DFT results

r2SCAN+rVV10 predicts that GaGeSb (R3̄m) has a CIE 1976 lightness of 73, an a* coordinate in CIELAB color space of -1, a yellowness (b*) of -4 and a CIELAB chroma C* of 4.
DFT-r2SCAN gives BaMg₃Zn₂ (P6/mmm) a CIE 1976 lightness of 86, an a* coordinate in CIELAB color space of 1, a yellowness (b*) of 0.00 and a CIELAB chroma C* of 1.
r2SCAN+rVV10 predicts that BaAuAs (P6₃/mmc) has a CIE 1976 lightness of 73, an a* coordinate in CIELAB color space of -6, a yellowness (b*) of 7 and a CIELAB chroma C* of 9.
DFT-r2SCAN predicts that RuPt₄ (I4/m) has a CIE 1976 lightness of 90, an a* coordinate in CIELAB color space of 1, a yellowness (b*) of 1 and a CIELAB chroma C* of 2.
DFT-r2SCAN gives Ti8N5 (P-4m2) a CIE 1976 lightness of 78, an a* coordinate in CIELAB color space of 1, a yellowness (b*) of 3 and a CIELAB chroma C* of 3.
DFT-r2SCAN gives Mg₂Ag₅Au (Pbam) a CIE 1976 lightness of 90, an a* coordinate in CIELAB color space of 9, a yellowness (b*) of 6 and a CIELAB chroma C* of 11.
DFT-r2SCAN gives Nb₁₅Mo (Cmmm) a CIE 1976 lightness of 80, an a* coordinate in CIELAB color space of 1, a yellowness (b*) of -2 and a CIELAB chroma C* of 2.
r2SCAN+rVV10 gives SrZrSb2 (R3m) a CIE 1976 lightness of 64, an a* coordinate in CIELAB color space of 1, a yellowness (b*) of -7 and a CIELAB chroma C* of 7.
r2SCAN+rVV10 predicts that Y₆SiTe₅ (C2/m) has a CIE 1976 lightness of 57, an a* coordinate in CIELAB color space of -3, a yellowness (b*) of -1 and a CIELAB chroma C* of 3.
DFT-r2SCAN predicts that Sc₃Pd₁₂Sb (P4/mmm) has a CIE 1976 lightness of 80, an a* coordinate in CIELAB color space of -2, a yellowness (b*) of -6 and a CIELAB chroma C* of 6.
DFT-r2SCAN predicts that LiRh₃ (Imm2) has a CIE 1976 lightness of 89, an a* coordinate in CIELAB color space of 0.00, a yellowness (b*) of 1 and a CIELAB chroma C* of 1.
DFT-r2SCAN gives AgZn₁₄Al (Amm2) a CIE 1976 lightness of 93, an a* coordinate in CIELAB color space of -1, a yellowness (b*) of -2 and a CIELAB chroma C* of 2.
DFT-r2SCAN gives Ba3Ca3Ag4 (Amm2) a CIE 1976 lightness of 80, an a* coordinate in CIELAB color space of 3, a yellowness (b*) of 8 and a CIELAB chroma C* of 8.
DFT-r2SCAN gives Ti₂AuSn (I4/mmm) a CIE 1976 lightness of 77, an a* coordinate in CIELAB color space of 0.00, a yellowness (b*) of 3 and a CIELAB chroma C* of 3.
DFT-r2SCAN gives CaY₃Au₄ (R3̄m) a CIE 1976 lightness of 70, an a* coordinate in CIELAB color space of 10, a yellowness (b*) of 14 and a CIELAB chroma C* of 17.
DFT-r2SCAN gives Ba2Pd2Ag (C2/c) a CIE 1976 lightness of 71, an a* coordinate in CIELAB color space of 2, a yellowness (b*) of 2 and a CIELAB chroma C* of 2.
DFT-r2SCAN gives Pd₂CuGa (I4/mmm) a CIE 1976 lightness of 80, an a* coordinate in CIELAB color space of 1, a yellowness (b*) of 5 and a CIELAB chroma C* of 5.
DFT-r2SCAN predicts that Ta₄FeNi (I422) has a CIE 1976 lightness of 81, an a* coordinate in CIELAB color space of 0.00, a yellowness (b*) of 1 and a CIELAB chroma C* of 1.
DFT-r2SCAN gives Y5Zn2Sn (I4/mcm) a CIE 1976 lightness of 70, an a* coordinate in CIELAB color space of 8, a yellowness (b*) of 2 and a CIELAB chroma C* of 8.
DFT-r2SCAN predicts that Sc2Ga3Sn3 (Pmmm) has a CIE 1976 lightness of 87, an a* coordinate in CIELAB color space of 1, a yellowness (b*) of 4 and a CIELAB chroma C* of 4.
DFT-r2SCAN predicts that Sc₄PdCu₂Ag (R3̄m) has a CIE 1976 lightness of 68, an a* coordinate in CIELAB color space of 11, a yellowness (b*) of 15 and a CIELAB chroma C* of 18.
r2SCAN+rVV10 predicts that BaPd₂Bi₂ (P4/nmm) has a CIE 1976 lightness of 68, an a* coordinate in CIELAB color space of 20, a yellowness (b*) of 4 and a CIELAB chroma C* of 21.
DFT-r2SCAN predicts that Ti4Ga2AlGe5 (I-4m2) has a CIE 1976 lightness of 78, an a* coordinate in CIELAB color space of -2, a yellowness (b*) of 4 and a CIELAB chroma C* of 4.
r2SCAN+rVV10 gives Ba2PdGa (R3m) a CIE 1976 lightness of 82, an a* coordinate in CIELAB color space of -5, a yellowness (b*) of 18 and a CIELAB chroma C* of 19.
DFT-r2SCAN predicts that ZrIrZn (Cmcm) has a CIE 1976 lightness of 72, an a* coordinate in CIELAB color space of 1, a yellowness (b*) of 2 and a CIELAB chroma C* of 3.
DFT-r2SCAN predicts that Ta₄Cr₃ (P6/mmm) has a CIE 1976 lightness of 83, an a* coordinate in CIELAB color space of 0.00, a yellowness (b*) of 0.00 and a CIELAB chroma C* of 0.00.
DFT-r2SCAN gives PtSbSe (P213) a CIE 1976 lightness of 72, an a* coordinate in CIELAB color space of -3, a yellowness (b*) of -2 and a CIELAB chroma C* of 3.
r2SCAN+rVV10 gives In₃Se₂S₂ (C2/m) a CIE 1976 lightness of 52, an a* coordinate in CIELAB color space of -3, a yellowness (b*) of -12 and a CIELAB chroma C* of 12.
DFT-r2SCAN gives Sc₄Mg₃Au (P4/mmm) a CIE 1976 lightness of 78, an a* coordinate in CIELAB color space of 0.00, a yellowness (b*) of 1 and a CIELAB chroma C* of 1.
DFT-r2SCAN predicts that SrPdScSe₃ (Cmcm) has a CIE 1976 lightness of 64, an a* coordinate in CIELAB color space of -11, a yellowness (b*) of 5 and a CIELAB chroma C* of 12.
DFT-r2SCAN gives CaMgIn (P6̄2m) a CIE 1976 lightness of 84, an a* coordinate in CIELAB color space of 2, a yellowness (b*) of 2 and a CIELAB chroma C* of 3.
DFT-r2SCAN gives NbNi₆Sb (Pmm2) a CIE 1976 lightness of 81, an a* coordinate in CIELAB color space of 1, a yellowness (b*) of 0.00 and a CIELAB chroma C* of 1.